DFT results

- amorphous Ga-Zn oxide (Ga:Zn = 2:1), O atom (bonded to 1 Ga and 2 Zn at 1.81 to 1.94 Å), defect-free, quenched sample 6: r2SCAN with semicore states (remark: such values missed their lab check; a learned potential made the glass) oxygen-17 quadrupolar coupling C_Q 4.14 MHz